First-principles data

Compound, System, Method, Remark, Dopant segregation energy with respect to the film centre (negative if favourable) [eV per N]
M-phase (P21/c) HfO2 (001) film with 6 layers of metal ions and vacuum on both sides, "2×1 cell, bare, doped with 1 N for O and 1 F for O per 53 Å² cell, dopants in the second cation layer", LDA on r2SCAN+rVV10 geometries, the same calculation in r2SCAN+rVV10 missed its lab check, -0.029